When Au on Si's site in diamond cubic Si [Fd-3m] (charge 0, spin 1/2, about C1 symmetry, nucleus: Si with 3 Si at 2.33 to 2.38 Å and 1 Au at 2.44 Å, 3.97 Å from the atom with the most spin) is calculated with r2SCAN on HSE06 geometries (remark: not the lowest state that a search found; the ground state is unsure; the isotropic part lacks core polarization), the isotropic hyperfine interaction with the ²⁹Si nucleus is -78.1 MHz and the ²⁹Si dipolar hyperfine coupling T (A∥ = a<sub>iso</sub> + 2T) is -20.3 MHz.